First-principles data

| Formula | Symmetry | Case | measured | Theory | Result |
|---|---|---|---|---|---|
| alpha-cristobalite silica | P41212 | +2.25% [001]/[100] shear strain | unstrained SiO2 (low-cristobalite, P41212): refractive index 1.487 (at 589 nm, 298 K, synthetic, mean index, white light, immersion); unstrained SiO2 (α-quartz, P3121): exciton binding energy 0.6 eV (single crystal, approximate, absorption edge minus first exciton peak) | HSE06+BSE | binding energy of the lowest Q = 0 exciton 1.260 eV; refractive index at λ = 589 nm from the Bethe–Salpeter equation 1.524 |
| ordered GeSe0.25S0.25Te0.5 | I-4 | - | - | r2SCAN | density 5.109 g cm⁻³; mean nearest-neighbor separation 2.652 angstrom; cell length a 7.189 angstrom; c-axis lattice parameter 8.260 angstrom; ⟨d⟩ from the Ge site to its 4 NNs 2.749 angstrom |
| NiAgCu6 | Pmm2 | +1% biaxial strain in the (010) plane | - | PBEsol | DOS near EF (about ±0.2 eV) 0.405 states/eV per atom; total energy per atom referenced to zero strain 2.285 meV atom⁻¹; mean in-plane stress σ∥ (positive = tensile) 2.986 GPa |
| USbBi | P4/nmm | +3.6% biaxial strain in the (001) plane | - | PBEsol | magnetic moment per atom 0.0 μB/atom |